{"compound": "the reactant complex of the gas-phase ligand exchange NiH(tmeda)Cl + BH3 → NiH2(tmeda) + BH2Cl", "system": "triplet; tmeda: tetramethylethylenediamine", "method": "ωB97X-V", "Ni–B distance for the extra bond between the two reactants [Å]": 2.02, "Mayer bond order of the additional Ni–B bond between the two reactants": 0.51, "Ni–H distance for the extra bond between the two reactants [Å]": 1.94, "Mayer bond order of the additional Ni–H bond between the two reactants": 0.19, "H–B distance for the extra bond between the two reactants [Å]": 1.27, "Mayer bond order of the additional H–B bond between the two reactants": 0.72}